| compound | space group | system | functional | result |
|---|---|---|---|---|
| monoclinic CoCu | C2/m | - | GGA-PBE | unit cell dimension a 9.079 Å; b 2.519 Å; c 4.423 Å; crystal density 8.873 g/cc; mean distance to the closest neighbouring atom 2.443 Å; angle between the a and c axes of the conventional cell 115.0 ° |
| K2TlCrF6 | Fm-3m | - | GGA-PBE | unit cell dimension a 9.087 Å; crystal density 3.971 g/cc; mean distance to the closest neighbouring atom 2.260 Å |
| monoclinic AsGa5P2Sb2 | Cm | [001] axis strained uniaxially by -1.5% | GGA-PBEsol | unit cell dimension a 13.45 Å; b 4.082 Å; c 9.792 Å; crystal density 5.156 g/cc; mean distance to the closest neighbouring atom 2.422 Å; smallest first-neighbour distance of gallium 2.350 Å |
| Ta4Mo2RuCo | R-3m | +2% biaxial strain in the (0001) plane | GGA-PBEsol | unit cell dimension a 4.536 Å; c 21.39 Å; crystal density 14.06 g/cc; mean distance to the closest neighbouring atom 2.656 Å; smallest first-neighbour distance of cobalt 2.651 Å; longest Co bond length in the first coordination shell 2.763 Å |
| RbK5Cl6 | C2/m | - | GGA-PBEsol | unit cell dimension a 7.717 Å; b 13.36 Å; c 7.714 Å; crystal density 2.186 g/cc; mean distance to the closest neighbouring atom 3.110 Å; angle between the a and c axes of the conventional cell 109.5 ° |
| tetragonal Co4Ge2V | P4_2/mnm | - | GGA-PBE | unit cell dimension a 6.836 Å; c 3.839 Å |
| TiW | P3m1 | - | r²SCAN | unit cell dimension a 2.929 Å; c 13.47 Å; crystal density 11.53 g/cc; mean distance to the closest neighbouring atom 2.772 Å |
| orthorhombic C4MoW3 | Imm2 | [100] axis strained uniaxially by +0.75% | GGA-PBEsol | unit cell dimension a 2.920 Å; b 11.28 Å; c 5.002 Å; crystal density 14.02 g/cc; mean distance to the closest neighbouring atom 2.185 Å; smallest first-neighbour distance of carbon 2.180 Å |
| Mo3WS5Se3 | P3m1 | +1.6% biaxial strain in the (0001) plane | PBE+D3(BJ) | unit cell dimension a 3.247 Å; c 24.51 Å; crystal density 6.448 g/cc; mean distance to the closest neighbouring atom 2.446 Å; smallest first-neighbour distance of molybdenum 2.412 Å; longest Mo bond length in the first coordination shell 2.531 Å |
| monoclinic Ag4O6OsV | C2 | - | PBE+U | unit cell dimension a 5.537 Å; b 9.517 Å; c 6.685 Å; angle between the a and c axes of the conventional cell 105.9 ° |
| TaWSSe3 | P3m1 | -2.4% biaxial strain in the (11-20) plane | rVV10 | unit cell dimension a 3.344 Å; c 12.47 Å; crystal density 8.559 g/cc; mean distance to the closest neighbouring atom 2.537 Å; smallest first-neighbour distance of tantalum 2.587 Å; longest Ta bond length in the first coordination shell 2.613 Å |
| orthorhombic BaO6SrZr2 | Cmcm | biaxially strained by +0.8% in the (001) plane | r²SCAN | unit cell dimension a 8.369 Å; b 8.433 Å; c 8.266 Å; crystal density 5.731 g/cc; mean distance to the closest neighbouring atom 2.231 Å; smallest first-neighbour distance of oxygen 2.096 Å |
| tetragonal Cd4Se5Zn | I-4m2 | [001] axis strained uniaxially by +1.6% | r²SCAN | unit cell dimension a 4.229 Å; c 30.93 Å; crystal density 5.464 g/cc; mean distance to the closest neighbouring atom 2.605 Å; smallest first-neighbour distance of zinc 2.494 Å; longest Zn bond length in the first coordination shell 2.494 Å |
| trigonal Hf3S5Te5Zr2 | P3m1 | biaxially strained by +0.5% in the (0001) plane | r2SCAN+D3(BJ) | unit cell dimension a 3.809 Å; c 31.75 Å; crystal density 6.312 g/cc; mean distance to the closest neighbouring atom 2.686 Å; smallest first-neighbour distance of tellurium 2.851 Å; longest Te bond length in the first coordination shell 2.910 Å |
| hexagonal AgAu2In | P-6m2 | - | GGA-PBE | unit cell dimension a 3.103 Å; c 9.307 Å; crystal density 13.20 g/cc; mean distance to the closest neighbouring atom 2.920 Å |
| AlGaF6 | R-3 | +2.25% biaxial strain in the (0001) plane | GGA-PBE | unit cell dimension a 5.181 Å; c 12.83 Å; crystal density 3.518 g/cc; mean distance to the closest neighbouring atom 1.841 Å; smallest first-neighbour distance of aluminum 1.830 Å; longest Al bond length in the first coordination shell 1.830 Å |